Computed values

RPBE on r2SCAN geometries gives vacancy-mediated migration of platinum in hexagonal AlCTi2 (space group P63/mmc) (substituting for Al, as a complex with a vacant Al site) (remark: not checked against measurements; activation energies built on it missed their lab check) an Em in the (001) plane of 0.86 eV and a highest saddle-point energy for solute jumps, relative to the most stable solute–vacancy pair of 0.23 eV.
RPBE on r2SCAN geometries gives vacancy-mediated migration of lithium in hexagonal zirconium diboride (space group P6/mmm) (substituting for Zr, as a complex with a vacant Zr site) (remark: not checked against measurements; a lower, disordered structure isn't counted; activation energies built on it missed their lab check) an Em in the (001) plane of 4.32 eV, an upper bound on the migration barrier for three-dimensional diffusion of 7.72 eV and a highest saddle-point energy for solute jumps, relative to the most stable solute–vacancy pair of 1.24 eV.
DFT-r2SCAN gives vacancy-mediated migration of lanthanum in tetragonal Al3Ru2 (space group I4/mmm) (substituting for Al, as a complex with a vacant Al site) (remark: not checked against measurements; activation energies built on it missed their lab check) an Em in the (001) plane of 2.71 eV, an upper bound on the migration barrier for three-dimensional diffusion of 4.71 eV and a highest saddle-point energy for solute jumps, relative to the most stable solute–vacancy pair of 2.71 eV.
DFT-r2SCAN gives diffusion of the pair of substitutional Ni and a vacancy on Si sites along the (131) twin boundary in C54 TiSi2 (with a the shortest axis and c the longest) (remark: not checked against measurements) a migration energy along [10-1] of 1.50 eV, an in-plane migration barrier perpendicular to [10-1] of 1.68 eV, a minimum migration barrier over directions, relative to the bulk value of 0.65 eV and a migration barrier in the easiest direction minus the bulk's, plus the segregation energy of -1.40 eV.
DFT-HSE06 gives Br migration by the interstitial mechanism in α-quartz GeO2 (space group P3121) (path: the lowest for long-range travel along one line, charge +1) (remark: not checked against measurements) an Em of 0.91 eV, a migration volume ΔVm = ∂Em/∂P of 8.7 Å3, a dE_m/dε for in-plane biaxial strain, (001) plane (ε > 0 in tension) of -37 meV/%, a lowest (signed) strain coefficient of the migration energy among orientations, under uniaxial tension along [100] of -55 meV/% and a largest (most positive) strain coefficient of the migration energy among orientations, under uniaxial tension along [100] of 14 meV/%.
PBEsol on r2SCAN geometries predicts that In migration by the vacancy mechanism in Ti5Si3 (space group P63/mcm) (on Ti's site, paired with a vacancy of Ti) (remark: not checked against measurements; an upper bound; activation energies built on it missed their lab check) has a migration energy along [001] of 2.71 eV, an upper bound on the migration barrier for three-dimensional diffusion of 3.68 eV and a highest saddle-point energy for solute jumps, relative to the most stable solute–vacancy pair of 1.09 eV.
DFT-PBEsol predicts that diffusion of the pair of substitutional Zn and a vacancy on Ni sites along the Σ3 (111)[1-10] symmetric tilt grain boundary in CsCl-type NiAl (remark: not checked against measurements; a lower path may exist) has a migration energy along [1-10] of 2.52 eV, a migration energy along [11-2] of 2.52 eV, a minimum migration barrier over directions, relative to the bulk value of -0.15 eV and a migration barrier in the easiest direction minus the bulk's, plus the segregation energy of -0.83 eV.
DFT-r2SCAN predicts that diffusion of the pair of substitutional P and a vacancy on Al sites along the Σ5 (310)[001] symmetric tilt grain boundary in CsCl-type IrAl (remark: not checked against measurements; a path might leave an antisite behind) has a migration energy along [1-30] of 4.26 eV, a minimum migration barrier over directions, relative to the bulk value of -1.09 eV and a migration barrier in the easiest direction minus the bulk's, plus the segregation energy of -2.81 eV.
PBEsol on r2SCAN geometries gives Mn migration by the vacancy mechanism in Mo2C (space group Pbcn) (on Mo's site, paired with a vacancy of Mo, axes a < c < b) (remark: not checked against measurements; a lower path may be missing; activation energies built on it missed their lab check) a migration energy along [100] of 2.79 eV, an upper bound on Em for in-plane migration in (010) of 2.91 eV, an upper bound on the migration barrier for three-dimensional diffusion of 2.91 eV and a highest saddle-point energy for solute jumps, relative to the most stable solute–vacancy pair of 2.08 eV.
RPBE on r2SCAN geometries gives cadmium interstitial migration in orthorhombic dinickel silicide (space group Pnma) (c > a > b) (remark: not checked against measurements; the whole cell distorts, so it may depend on the cell's size) a migration energy along [010] of 1.33 eV, a migration energy for three-dimensional diffusion of 1.52 eV and a highest saddle-point energy along the Cd diffusion path relative to bulk Cd of 6.14 eV.
optB86b-vdW on r2SCAN geometries gives Pt migration by the vacancy mechanism in TiSi (space group Pnma) (on Ti's site, paired with a vacancy of Ti, axes b < c < a) (remark: not checked against measurements; activation energies built on it missed their lab check) a migration energy along [010] of 3.19 eV, an upper bound on the migration barrier for three-dimensional diffusion of 3.66 eV and a highest saddle-point energy for solute jumps, relative to the most stable solute–vacancy pair of 1.27 eV.
RPBE on r2SCAN geometries gives Bi migration by the vacancy mechanism in TiAl3 (space group I4/mmm) (on Al's site, paired with a vacancy of Al) (remark: not checked against measurements; an upper bound; activation energies built on it missed their lab check) an Em in the (001) plane of 0.95 eV, an upper bound on the migration barrier for three-dimensional diffusion of 1.62 eV and a highest saddle-point energy for solute jumps, relative to the most stable solute–vacancy pair of 0.49 eV.
DFT-r2SCAN predicts that Ge migration by the interstitial mechanism in ZrC (space group Fm-3m) (remark: not checked against measurements) has a migration energy for three-dimensional diffusion of 2.90 eV, a highest saddle-point energy along the Ge diffusion path relative to bulk Ge of 8.60 eV, an energy of the true interstitial relative to the lowest-energy configuration, in which it occupies a host site of 1.07 eV and a direct interstitial hopping barrier (no intermediate substitutional configuration) of 1.83 eV.
optB86b-vdW on r2SCAN geometries gives Mn migration by the vacancy mechanism in W (space group Pm-3n) (on W's site, paired with a vacancy of W) (remark: not checked against measurements) a migration energy for three-dimensional diffusion of 2.68 eV, a highest saddle-point energy for solute jumps, relative to the most stable solute–vacancy pair of 2.43 eV and an impurity–vacancy binding energy (positive if attractive) of 0.00 eV.
RPBE on r2SCAN geometries predicts that vacancy-mediated migration of gold in trigonal tantalum hemicarbide (space group P-3m1) (substituting for Ta, as a complex with a vacant Ta site) (remark: not checked against measurements; activation energies built on it missed their lab check) has an Em in the (001) plane of 3.14 eV, an upper bound on the migration barrier for three-dimensional diffusion of 4.68 eV and a highest saddle-point energy for solute jumps, relative to the most stable solute–vacancy pair of 2.01 eV.
PBEsol on r2SCAN geometries predicts that Na migration by the vacancy mechanism in V2AlC (space group P63/mmc) (on Al's site, paired with a vacancy of Al) (remark: not checked against measurements; activation energies built on it missed their lab check) has an Em in the (001) plane of 0.80 eV and a highest saddle-point energy for solute jumps, relative to the most stable solute–vacancy pair of 0.45 eV.
DD-PBE0 predicts that diffusion of the O self-interstitial along the (-101) twin boundary in monoclinic HfO2 (with charge -2) (remark: the same calculation in r2SCAN missed its lab check; no finite-size charge correction) has a migration energy along [-10-1] of 1.11 eV.
DFT-r2SCAN gives diffusion of the interstitial O along the coincidence interface of Al-terminated θ-CuAl2(001) with O-terminated α-quartz SiO2(0001) (3:5 coincidence cell, rotation angle 15°, SiO2 strained by 3.5% and -0.4%) (remark: this method missed its lab check; an idealized interface) a migration energy along [010] of 2.07 eV, a migration energy along [-100] of 2.07 eV, a minimum migration barrier over directions, relative to the bulk value of 0.71 eV and a migration barrier in the easiest direction minus the bulk's, plus the segregation energy of -0.37 eV.
DFT-PBEsol gives gallium interstitial migration in zircon-type ZrSiO4 (path: the lowest for long-range travel along one line, charge +3) (remark: not checked against measurements) an Em of 0.27 eV, a migration volume ΔVm = ∂Em/∂P of 1.6 Å3, a dE_m/dε for in-plane biaxial strain, (001) plane (ε > 0 in tension) of -53 meV/% and a strain coefficient of the migration energy under uniaxial tension along [100] of -25 meV/%.
DFT-r2SCAN gives vacancy-mediated tin diffusion on the gallium sublattice in gallium phosphide (path: the lowest for long-range travel, charge -2) (remark: not checked against measurements) an Em of 2.29 eV.
optB86b-vdW on r2SCAN geometries predicts that Be migration by the vacancy mechanism in RuSi (space group Pm-3m) (on Ru's site, paired with a vacancy of Ru) (remark: not checked against measurements; an upper bound; activation energies built on it missed their lab check) has a migration energy for three-dimensional diffusion of 3.05 eV and a highest saddle-point energy for solute jumps, relative to the most stable solute–vacancy pair of 1.00 eV.
DFT-HSE06 gives vacancy-mediated gallium diffusion on the beryllium sublattice in bromellite (beryllium oxide) (path: the lowest for long-range travel within one plane, charge -1) (remark: not checked against measurements) an Em of 1.85 eV.
PBEsol on r2SCAN geometries gives Ru migration by the vacancy mechanism in HfC (space group Fm-3m) (on Hf's site, paired with a vacancy of Hf) (remark: not checked against measurements; a lower path may be missing; activation energies built on it missed their lab check) a migration energy for three-dimensional diffusion of 4.38 eV and a highest saddle-point energy for solute jumps, relative to the most stable solute–vacancy pair of 3.64 eV.
PBEsol on r2SCAN geometries gives vacancy-mediated migration of platinum in orthorhombic molybdenum mononitride (space group Pnma) (substituting for Mo, with an Mo vacancy partner, cell setting b < c < a) (remark: not checked against measurements; the perfect host can distort, which makes this less sure; a structure wasn't relaxed in its final electronic state; activation energies built on it missed their lab check) a migration energy along [010] of 3.09 eV, an upper bound on Em for in-plane migration in (100) of 3.22 eV and an upper bound on the migration barrier for three-dimensional diffusion of 3.30 eV.